Simulation summary

| Crystal | Symmetry | Theory | Remark | ΔE$_{f}$ [eV/atom] |
|---|---|---|---|---|
| Ag$_{3}$AuMg | Cmcm | r2SCAN+SOC | doubtful: it includes the strain energy of another functional's geometry | -0.22 |